DFT results

Compound; Symmetry; Case; Functional; Remark; ⁶⁹Ga nuclear quadrupole coupling eQV_zz/h [MHz]; Local spin population from Voronoi analysis [electrons]
wurtzite GaN; P6_3mc; K at the Ga position (K_Ga), charge -1, spin 1/2, about Cs symmetry, nucleus: Ga with 4 N at 1.93 to 1.96 Å, 1.96 Å from the atom with the most spin; r²SCAN on HSE06 geometries; -; 19.2; -0.005
alpha-quartz SiO2; P3_221; Mg at the Si position complexed with Ga at the Si position (Mg_Si–Ga_Si), charge 0, spin 1/2, about C1 symmetry, nucleus: Ga with 4 O at 1.74 to 2.21 Å, part of the defect, 3.55 Å from the atom with the most spin; PBEsol on HSE06 geometries; -; 69.5; 0.000
β-Ga2O3; -; Li at the Ga position complexed with C at the O position (Li_Ga–C_O), charge +1, spin 1/2, on the Ga site with 6 O at a mean 2.00 Å and the O site with 4 Ga at a mean 2.01 Å, about Cs symmetry, nucleus: Ga with 5 O at 1.91 to 2.00 Å, 3.41 Å from the atom with the most spin, mean of 2 alike; DD-PBE0 on HSE06 geometries; this charge is never the stable one; 38.8; 0.004
bixbyite In2O3; Ia-3; Ga at the In position complexed with C at the O position (Ga_In–C_O), charge +3, spin 1/2, on the In site with 6 O at a mean 2.19 Å, about C1 symmetry, nucleus: Ga with 3 O at 1.85 to 1.86 Å and 1 C at 1.91 Å, part of the defect, 3.31 Å from the atom with the most spin; r²SCAN on HSE06 geometries; probably depends on the cell's size; 37.0; 0.024
α-Al2O3; -; Ga at the Al position complexed with F at the O position (Ga_Al–F_O), charge 0, spin 1/2, about C1 symmetry, nucleus: Ga with 5 O at 1.93 to 2.25 Å, part of the defect and with the most spin; r²SCAN on HSE06 geometries; this charge is never the stable one; 16.8; 0.479